First-principles data

1. alpha-alumina, La replacing Al next to H in an interstitial position, charge 0, spin 1/2, about C1 symmetry, nucleus: La with 9 O at 2.14 to 2.89 Å and 1 H at 2.82 Å, part of the defect, 2.82 Å from the atom with the most spin: DFT-HSE06 (remark: this charge is never the stable one) net spin on the atom (in its Voronoi cell) -0.003 electrons, net d spin on the atom (in its PAW sphere) -0.002 electrons, net f spin on the atom (in its PAW sphere) -0.001 electrons
2. ZrB2 [P6/mmm], Ge on Zr's site: PBEsol on r2SCAN geometries (remark: not checked against measurements; may not be converged with the cell's size) solution energy (against bulk Ge and bulk Zr) 6.19 eV
3. AlP (F-43m) with a substitutional silicon concentration of 1.5×10²¹ cm⁻³ (6.25% of the aluminum sublattice), periodic dopants in the neutral charge state, lattice vectors of the r2SCAN-relaxed undoped host, spin-orbit effects omitted: DFT-r2SCAN (remark: not checked against measurements) Fermi level above the conduction band edge 0.467 eV
4. 4H-silicon carbide, B replacing C, C_k site, net magnetic moment 1 μB when the charge is 0 and 0 μB when it is -1: DFT-r2SCAN (remark: the carrier changes its orbital on the way; from an extrapolated curve; such barriers missed their lab check, and real ones can be far lower) classical capture barrier from the configuration-coordinate curves (hole capture at charge -1) 0.01 eV, Marcus capture barrier (hole capture at charge -1) 0.00 eV
5. amorphous In-Zn oxide (In:Zn = 1:5), H atom (neighbours Zn at 1.67 Å (which has 3 O), Zn at 1.69 Å (3 O); nearest O at 2.57 and 2.61 Å) at an O vacancy holding one H (charge +1; as H on metal; the missing O was bonded to 4 Zn; nearest metals Zn at 1.9 Å, Zn at 2.0 Å, Zn at 2.2 Å, Zn at 2.3 Å and Zn at 2.7 Å): HSE06 on r2SCAN geometries (remark: such values missed their lab check, which had only other elements; a learned potential made the glass) quadrupole coupling C_Q of ²H 0.058 MHz, field-gradient asymmetry η 0.59
6. protolytic elimination of CH4 from TaH2(CH3)Cl2 + H2 to form TaH3Cl2 in the gas phase: r2SCAN-D4//ωB97X-D3(BJ) (remark: the same calculation in ωB97M-V missed its lab check on transition metals' reaction enthalpies) reaction enthalpy at 298 K -7.6 kJ/mol
7. wurtzite aluminum nitride, Hf replacing Al next to an Al-site vacancy, charge -1, spin 1/2, about C1 symmetry, nucleus: N with 3 Al at 1.87 to 1.89 Å, with the most spin: r2SCAN on HSE06 geometries quadrupole coupling eQVzz/h of ¹⁴N 5.15 MHz, net spin on the atom (in its Voronoi cell) 0.783 electrons
8. HZO [No. 7], Al replacing Hf next to Al replacing Hf, polar orthorhombic phase, Hf and Zr in alternate (001) planes, charge -1, spin 1/2, about C1 symmetry, nucleus: O with 1 Al at 1.86 Å and 1 Zr at 2.22 Å, with the most spin: r2SCAN on HSE06 geometries (remark: this charge is never the stable one) quadrupole coupling eQVzz/h of ¹⁷O -11.0 MHz, net spin on the atom (in its Voronoi cell) 0.683 electrons